DFT results

Q: What does r2SCAN give for Y3MnAlS7 [P63]?
A: The maximum sphere-projected spin moment is 4.18 μB, the average spin splitting within 1 eV below the valence band maximum is 0.015 eV, the mean spin splitting ⟨ΔE$_{s}$⟩ of the empty bands (lowest 1 eV) is 0.022 eV and the ΔE (lowest non-altermagnetic order minus lowest altermagnetic order) is 0.1 meV per magnetic atom.